First-principles data

formula, space group, case, theory, remark, result
RuCoAl, Cmcm, -, GGA-PBEsol, -, density of states within about 0.2 eV of the Fermi energy 0.932 states/eV per atom; degree of spin polarisation around E_F -16.13 %; highest spin magnetic moment among all atomic sites 1.529 μ_B
WRuO4, Cmmm, "point defect F_O (next to 2 Ru and 1 W), under -2% of biaxial strain in the (010) plane ({110} on the underlying tetragonal axes), 1 in 16", GGA-PBE, -, length of lattice vector a 6.681 Å; b 6.969 Å; c-axis length 2.774 Å; average distance from the impurity site to the 3 nearest atoms 2.078 Å; atomic volume change ΔΩ/Ω_0 0.110 %
ordered Sc0.5Al0.5N, P4/mmm, "point defect Vac_Sc^×, 32-atom cell", DFT-LDA, doubtful, total magnetic moment per cell 0.462 μ_B; highest spin magnetic moment among all atomic sites 0.116 μ_B
Ga2AlInO6, R3, -, GGA-PBEsol, -, ΔE_f -2.15 eV per atom
TiZrCN, R3m, "point defect Hf_Zr, 1 in 7", r²SCAN, -, density of states within about 0.4 eV of the Fermi energy 0.285 states/eV per atom
ordered PbS0.8Se0.2, C2/m, -, PET-MAD-S 1.6 (machine-learned potential), -, G_Hill 26.23 GPa; modulus of elasticity (Hill average) 67.80 GPa; polycrystalline Poisson's ratio ν (Hill average) 0.293; v_L (polycrystal) 3.439 km s⁻¹; transverse sound velocity v_t of the polycrystalline aggregate 1.862 km s⁻¹; Debye temperature Θ_D from the average sound velocity 205.5 K
YInSc4N6, Cmmm, -, PET-MAD-S 1.6 (machine-learned potential), -, bulk modulus 181 GPa
Ta3Mo5, Im-3m, -, EAM (force field), -, bulk modulus 236 GPa
YRu3AlSi, P-6m2, "point defect Sc_Y, 1 in 6", GGA-PBEsol, -, length of lattice vector a 5.461 Å; c-axis length 3.729 Å; average distance from the impurity site to the 20 nearest atoms 3.274 Å; atomic volume change ΔΩ/Ω_0 -0.541 %
WC-type molybdenum phosphide, -, "(11-20)-oriented surface, 8.1 Å film", MACE-MPA-0 (machine-learned potential), -, E_surf 2.27 J m-2
CoNi3Pd4, R-3m, -, GGA-PBEsol, -, ΔE_f 0.08 eV per atom
YRe2SiC, Cmcm, -, RPBE, -, density of states within about 0.4 eV of the Fermi energy 0.515 states/eV per atom
Ge2NI, Pmn21, -, HSE06@PBE, -, calculated minimum direct energy gap 1.425 eV
PtCdPb, -, "film, in (110) orientation,, about 9 Å thick, with Hg for the outermost Cd", GGA-PBEsol, doubtful, density of states within about 0.2 eV of the Fermi energy 0.490 states/eV per atom
δ-molybdenum mononitride, P63mc, "point defect Vac_N^× (site 2 of 2), 32-atom cell", r²SCAN, -, mean outward relaxation of the nearest neighbours around the defect 0.010 Å; maximum host-atom displacement 0.066 Å
alpha-zirconium monosilicide, -, "(001)-oriented surface, 7.9 Å film", r²SCAN, -, density of states within about 0.2 eV of the Fermi energy 0.833 states/eV per atom